Computed values

* Ga$_{2}$InAlSb$_{4}$ (space group P3m1): LDA E$_{form}$ -0.10 eV atom⁻¹
* In$_{7}$P$_{5}$As$_{2}$ (space group C2), C2 chemical order, 43% hetero-pairs: r²SCAN E$_{form}$ -0.38 eV atom⁻¹
* InSb$_{3}$Se$_{6}$ (space group R3m): LDA E$_{form}$ -0.30 eV atom⁻¹
* Mn$_{2}$Pt$_{2}$GaBi (space group R3m), FM: GGA-PBEsol (remark: doubtful: it includes the strain energy of another functional's geometry) E$_{form}$ -0.12 eV atom⁻¹